Crystal & Space group & Method & Result \\
\hline
Cr₇SbO₁₂ & R-3 & r2SCAN+U+rVV10 & largest site-resolved magnetic moment 2.40 μ_B; saturation magnetic polarisation Js 0.00 T; E(lowest non-FM order) − E(FM) -54.6 meV per magnetic atom \\
Ni₄YPSe₄ & P3 & r2SCAN+rVV10 & cell volume per atom 19 A^3/atom \\